According to r²SCAN+rVV10, MoCl5 adsorbed on a full inhibitor layer of butanethiol (bound by BuSH + OH* → C4H9S* + H2O; 3.0 per nm²) on hydroxylated ZrO$_2$($\bar{1}$11) in the monoclinic phase, with 4.5 bridging OH/nm² (1.33 nm² cell) has a shortest adsorbate–surface Cl–Zr distance (Cl of the adsorbate, Zr of the surface) of 2.73 Å, a d$_{min}$(Mo_molecule–S_inhibitor) of 2.34 Å, a height of the precursor Mo atom above the topmost heavy atom of the undisturbed layer of -2.3 Å and an adsorbate net charge from Bader analysis of -0.55 e.